* vanadium nitride (VN) [P6̄m2], Pd replacing vanadium (Pd_V): RPBE on r2SCAN geometries (remark: not checked against measurements) defect formation energy of dissolved Pd, chemical potentials fixed by bulk Pd and bulk V 5.18 eV
* hexagonal lanthana, Cr replacing La (Cr_La), charge -2, spin 5/2, about C1 symmetry, nucleus: La with 7 O at 2.35 to 2.95 Å, 3.37 Å from the atom with the most spin, mean of 2 alike: r2SCAN on HSE06 geometries (remark: this charge is never the stable one; the ground state is unsure) spin density integrated over the atom's Voronoi cell 0.026 electrons
* purple plague (AuAl₂) [Fm3̄m], Be diffusion by exchange with a vacancy, on Al's site, paired with a vacancy of Al: RPBE on r2SCAN geometries (remark: not checked against measurements) binding energy of the solute–vacancy pair (positive values mean binding) 0.01 eV
* *Al(C₂H₅)₂Cl → *Al(C₂H₅)₂ + *Cl on NiAl(100) (Al-terminated): optB88-vdW//rev-vdW-DF2 (remark: the same calculation in rev-vdW-DF2 missed its lab check) energy barrier for the surface reaction from the adsorbed initial state 0.14 eV, transition-state energy relative to the gas-phase reactant -2.00 eV
* 4H-SiC [P63mc], N on C's site next to N on C's site, in its lowest form at each charge: r2SCAN (remark: the pair may not be bound; its two charges lie on unlike sites or axes; not checked against measurements) (+/0) thermodynamic transition level above the valence band edge 2.30 eV, ∂(ε(+1/0) − E_VBM)/∂P 22 meV/GPa, pressure coefficient of EC − ε(+1/0) -20 meV/GPa
* interstitial N₂ in an amorphous In–Ga–Zn oxide with atomic ratio In:Ga:Zn = 1:1:2, mean over sites beside voids: DD-PBE0 (remark: a learned potential made the glass; not checked against measurements; a lower hop is often missed; one hop doesn't show how mobile it is) lowest single-hop migration barrier of N₂ in charge state 0 1.97 eV
* Ge4Se3S [P-1], Sb on Ge's site, an ordered alloy, on the 2i site with 1 S + 2 Se neighbours at a mean 2.53 Å, in the growth that favours it most, with chemical potentials relative to the elements of 0 eV for Sb and 0 eV for Ge: r2SCAN+rVV10 with HSE06 band edges (remark: not checked against measurements) energy of formation for net charge +1 with the electron chemical potential at the VBM -0.26 eV, energy of formation for net charge -1 with the electron chemical potential at the VBM 1.95 eV, defect formation energy E^f for a mid-gap Fermi level 0.47 eV
* B diffusion along the Σ5 (210)[001] symmetric tilt grain boundary in fcc Ir: r2SCAN (remark: this method missed its lab check) relative energy of substitutional B, referenced to the most stable B state there 1.16 eV, relative energy of interstitial B, referenced to the most stable B state there 0.00 eV
* 2×1-reconstructed (100) face of silicon with one hydrogen atom chemisorbed on every dimer atom, band of the skeletal bend at C bonded to two C and O (mixed with the skeletal bend at Ir bonded to four O and Si; the 4th highest in wavenumber of 4 such; 2 modes per cell) at the reacting site after the step Si-H* + Ir(acac)3 → Si-Ir(acac)2* + Hacac, 1.2 nm² cell: PBEsol (remark: the product may have lower forms) harmonic band position averaged over modes with intensities as weights 423 1/cm
* hafnium silicate model compound SiF₃-OHf(OH)₃ undergoing Si–O cleavage by HF in aqueous medium, 3 further explicit waters, etchant at 1 mol/L, associative path: LC-ωPBE-D3(BJ)/SMD//B3LYP-D4 (remark: this method missed its lab check; the metal has fewer neighbors than in many solids, so may react far more easily than its film; the metal may hold too few waters; forms with a further bridge, which can be much lower, were left out) Gibbs free energy of activation ΔG‡ at 25 °C for the greatest climb from the reactants or any previously reached minimum 39.6 kJ/mol, log10 of the Eyring rate constant per bond (s⁻¹) at 25 °C and 1 M etchant 5.9
* the gas-phase dissociative ionization e⁻ + ZnCl(OAc) → ZnCl + OAc⁺ (rearranged) + 2 e⁻: CCSD(T)//ωB97X-D3(BJ) (remark: not checked against measurements) thermochemical threshold at 0 K 12.30 eV
* lone Al adatom at a step of Ta(110) whose edge runs along a close-packed row: PBEsol (remark: the same calculation in r2SCAN+rVV10 missed its lab check on barriers) diffusion barrier for hops on the terrace above the step 0.361 eV, migration barrier along the step bottom, by hopping 0.383 eV, step-down diffusion barrier via the hopping mechanism, relative to the upper-edge site 0.912 eV, ES barrier for descent by hopping, E_saddle(step) − E_saddle(terrace) 0.526 eV, step-descent barrier by exchange, from the upper step edge 0.544 eV, EES (exchange), descent saddle relative to terrace saddle 0.158 eV
* elementary step CH₃CH₂I* ⟶ CH₂CH₂I* + H* on a Ru(0001) surface precovered with trimethylenemethane, C(CH2)3, at 2.9 nm⁻², 1.02 nm² cell, tmm: trimethylenemethane: RPBE//rev-vdW-DF2 (remark: further bonds break past the saddle; the reactant is unbound in this method, so this means little) energy barrier for the surface reaction from the adsorbed initial state 2.35 eV
* Na on W's site in amorphous W39Si23N38, mean over sites: r2SCAN (remark: a learned potential made the glass) electrons lost by Na according to Bader charge analysis 0.79 e, Bader volume of Na 7.0 Å³, atomic magnetic moment of Na 0 μ_B, nearest-neighbor distance of Na 2.21 Å
* reaction CoCp(CO)2* → CoCp(CO)* + CO* on Co/Si-terminated CoSi(100) precovered with 20.5 Co per nm², 1.56 nm² cell: harmonic transition-state theory on RPBE//rev-vdW-DF2 (remark: may include the slab's own magnetism; a pose with a barely broken bond is lower; an adsorbate's ring lies on the surface, and has nearly left its metal; an adsorbed state may be short-lived; it may split as it lands; no saddle was found on the path; may be too fast, as any rise to the separated fragments isn't counted) base-10 logarithm of the forward reaction rate constant in s⁻¹ at 200 °C 12.1, base-10 logarithm of the forward reaction rate constant in s⁻¹ at 300 °C 12.3, base-10 logarithm of the forward reaction rate constant in s⁻¹ at 400 °C 12.4
* inward transport of fluorine atoms at the (100)-oriented molybdenum surface, the most weakly bound atom of an adsorbed layer of 10.1 F atoms/nm² (8 per cell), with the others left on the surface, from its most stable site up to 2.15 Å deep to that 2.15 to 4.3 Å deep: RPBE on rescaled rev-vdW-DF2 geometries (remark: not checked against measurements; not the effective barrier, as the route passes a lower minimum that would trap the atom) saddle-point energy relative to the initial site, ZPE not included 1.30 eV
* clean rutile SnO₂ (110) surface, ordered monolayer of the thiol C6H5F9S (R-SH → RS* + H*, R = 1H,1H,2H,2H-perfluorohexyl, H* on a surface anion), 2.33 molecules per nm², 1 per cell: BEEF-vdW on rev-vdW-DF2 geometries (remark: this kind of calculation missed its lab check; sensitive to the slab's thickness; such changes were mostly too negative) surface-dipole contribution to the work function change on coating (vacuum-level step, no band bending) -0.10 eV
* cyclo-CH₂CH₂CH₂CHCH adsorbed on the Al/Ru-terminated RuAl(110) surface: rev-vdW-DF2 ΔZPVE on adsorption -0.02 eV, Bader charge on the adsorbate (net) -0.36 e, change in work function due to adsorption of one adsorbate per 1.01 nm² -0.59 eV, largest harmonic frequency of the adsorbed species 3012 1/cm
* α-cristobalite SiO₂(101) with a single-silanol density of 4.9 nm⁻², reaction O-AlMe(OiPr)* + N2H4 → O-Al(OiPr)(NHNH2)* + CH4 (co-reactant's ligand exchange; following O-H* + AlMe2(OiPr) → O-AlMe(OiPr)* + CH4; the grafted Al is bonded to one O and one OH of the surface), 1.63 nm² cell: transition-state theory on rev-vdW-DF2//r2SCAN+rVV10 (remark: r2SCAN+rVV10 missed its lab check on barriers) log10 of the reaction rate per free site (s⁻¹) from the gas phase at 1 Torr and 100 °C -5.3, log10 of the reaction rate per free site (s⁻¹) from the gas phase at 1 Torr and 200 °C -4.0, log10 of the reaction rate per free site (s⁻¹) from the gas phase at 1 Torr and 300 °C -3.0, log10 of the reaction rate per free site (s⁻¹) from the gas phase at 1 Torr and 400 °C -2.3, log10 of the rate constant (s⁻¹) for reaction from the adsorbed state at 100 °C -5.1, log10 of the rate constant (s⁻¹) for reaction from the adsorbed state at 200 °C -1.4
* N diffusion in tetragonal MoSi₂ from the subsurface toward the Si-terminated (112) facet, 1.2 N atoms/nm², from its most stable site 2.15 to 4.3 Å deep to that up to 2.15 Å deep: rev-vdW-DF2 (remark: not checked against measurements; not the effective barrier, as the route passes a lower minimum that would trap the atom) saddle-point energy relative to the initial site, ZPE not included 0.35 eV
* GaSb (110) surface, otherwise clean, reaction C(CH3)3* → H* + CH2C(CH3)2(g) (β-hydride elimination; the group's β H atom goes to a surface Sb atom that is bonded to its site) at two bonded surface atoms (Ga-C(CH3)3 and bare Sb), 1.58 nm² cell: HSE06-D3(BJ)//r2SCAN+rVV10 (remark: not checked against measurements) product desorption energy 0.17 eV
* amorphous InZnO_x (In/Zn = 1/3), Zn atom (bonded to 4 O; 3.74 Å from the defect) at interstitial H (charge -1; as H on metal; nearest metals Zn at 1.6 Å, Zn at 2.4 Å, Zn at 2.4 Å, Zn at 2.7 Å and Zn at 3.2 Å): r2SCAN (remark: such values missed their lab check; a learned potential made the glass; usually not the lowest form at this charge; includes a lasting rearrangement of the glass) ⁶⁷Zn quadrupole coupling constant (C_Q) -13.7 MHz, electric field gradient asymmetry parameter 0.49
* polar o-ZrO₂ with 12.5% of the cations replaced by Ce, (111) film at 0% biaxial strain, one quasi-random Zr28Ce4O64 cell, lowest unconstrained path found for polarization reversal in 32 formula units: r2SCAN (remark: not checked against measurements) energy barrier to polarisation reversal, ΔEb 21.8 meV per formula unit
* C diffusion along the coherent interface of Cu(111) with two sheets of h-BN, matched at 1:1 surface cells, rotated by 0°, BN strained by 0.7% and 0.7%: r2SCAN+rVV10 (remark: the same calculation in r2SCAN missed its lab check; an idealized interface) Arrhenius activation energy for diffusion along [1̄01], including any point-defect formation term 0.31 eV, Arrhenius activation energy for diffusion along [12̄1], including any point-defect formation term 0.31 eV, activation energy in the easiest direction minus the bulk value -0.88 eV, Qgb,min − Q_bulk + E_seg -1.14 eV
* aluminum arsenide (AlAs), Cr replacing Al (Cr_Al), charge -1, 4 unpaired electrons: PBEsol (remark: from a small supercell, whose images affect the defect strongly; sensitive to a small gap between the defect's levels) on-site spring constant k_min of chromium in the most compliant direction 7.1 eV/Å², on-site force constant of Cr along the intermediate principal axis 9.4 eV/Å², on-site force constant of Cr along the stiffest direction 9.6 eV/Å²
* N₂O* → NO* + N* on acac-precovered Rh(111) (1.9 acac/nm²), 1.57 nm² cell, acac: acetylacetonate: optB88-vdW//rev-vdW-DF2 (remark: the same calculation in rev-vdW-DF2 missed its lab check on clean surfaces' barriers) energy barrier for the surface reaction from the adsorbed initial state 0.34 eV, activation energy of the reverse reaction from the separately adsorbed products 2.17 eV, transition-state energy relative to the gas-phase reactant -0.39 eV
* ordered Hf₀.₅Zr₀.₅O₂ [Pc], pair made of a H interstitial and W replacing Hf (Hᵢ–W_Hf), polar orthorhombic phase, Hf and Zr in alternate (001) planes, charge -1, spin 1, about C1 symmetry, nucleus: Hf with 7 O at 2.04 to 2.28 Å, 3.34 Å from the atom with the most spin: r2SCAN on HSE06 geometries spin density integrated over the atom's Voronoi cell 0.008 electrons
* the reaction Nb(CH3)3Cl2* → Nb(CH2)(CH3)2Cl2* + H* on Si-terminated NbSi2(10-12) precovered with 6.5 CH3 per nm², 1.53 nm² cell: r2SCAN+rVV10//rev-vdW-DF2 (remark: the same calculation in rev-vdW-DF2 missed its lab check on clean surfaces' barriers; the barrier may be far too high, as the path may not begin at the reactant's lowest pose; the saddle has no imaginary mode on a rigid slab; the surface itself rearranges; the layer rearranges into a higher form than its reference, and a lower one may exist; may include a further rebuilding of the surface; it binds differently on the clean surface) transition-state energy relative to that on the clean surface, both referenced to the gas phase 1.77 eV
* gas-phase reaction of (η5-C5H5)Ni(NO) with HCl to form NiCl(NO) and C5H6: PW6B95-D3(BJ)//ωB97X-D3(BJ) (remark: the same calculation in ωB97M-V missed its lab check on activation energies; spin-contaminated; part of the path wasn't followed, so the barrier may be higher; a lower saddle may exist) H(TS) − H(separated reactants) at 298 K on the singlet (S = 0) surface 74.8 kJ/mol
* oxidation of Si(SiH₃)₂F-H at its Si-H bond by H₂O₂ with F⁻ ions in aqueous solution (cluster model of Si), 3 further explicit waters, etchant at 1 mol/L, its parts already together, multistep oxidation: r2SCAN-D4/SMD//B3LYP-D4 (remark: this method missed its lab check) complexation free energy at 25 °C (reactant complex minus separated reactants) 17.3 kJ/mol, Gibbs free energy change for forming the intermediate adduct from the separated reactants at 25 °C 12.5 kJ/mol, ΔG‡ of TS2 for H transfer with O–H formation, Si–H cleavage and O–O cleavage at 25 °C, measured from the separated reactants 28.6 kJ/mol, relative free energy of the product complex (PC) at 25 °C, with the sum of the isolated reactants set to zero -436.0 kJ/mol
* HfO₂/SiO₂ bilayer on (001) silicon, Si dangling bond (backed by two Si and one O) with added F (charge 0; 0.1 Å into the amorphous SiO2 from the Si/SiO2 interface at the channel's lower face; nearest its centre are F at 0.8 Å, Si at 0.8 Å and O at 2.0 Å) in a stack: PBEsol on HSE06 geometries (remark: atoms' shifts narrowly missed their lab check; one small model of the interface) initial-state Si 2p BE with the defect minus that without it, for one atom 0.8 Å from the defect center 0.63 eV, initial-state O 1s BE with the defect minus that without it, for one atom 2.0 Å from the defect center 0.11 eV, initial-state contribution to the defect-induced Si 2p binding-energy shift ΔEB, averaged over 2 atoms at a distance of 2.7 Å from the defect center 0.01 eV, initial-state Si 2p BE with the defect minus that without it, for one atom 3.6 Å from the defect center 0.06 eV, initial-state O 1s BE with the defect minus that without it, for one atom 3.7 Å from the defect center -0.07 eV, initial-state O 1s BE with the defect minus that without it, for one atom 3.9 Å from the defect center -0.06 eV
* exchange reaction SnHCl₃(g) + AlH₃(g) → SnH₂Cl₂(g) + AlH₂Cl(g): collision theory for hard spheres 5 Å across (remark: not checked against measurements; no saddle was found, and the real rate may be far lower) log10 of an upper limit on the rate constant (cm³ molecule⁻¹ s⁻¹) at 100 °C in the high-pressure limit -9.4, log10 of an upper limit on the rate constant (cm³ molecule⁻¹ s⁻¹) at 200 °C in the high-pressure limit -9.3, log10 of an upper limit on the rate constant (cm³ molecule⁻¹ s⁻¹) at 300 °C in the high-pressure limit -9.3, log10 of an upper limit on the rate constant (cm³ molecule⁻¹ s⁻¹) at 400 °C in the high-pressure limit -9.2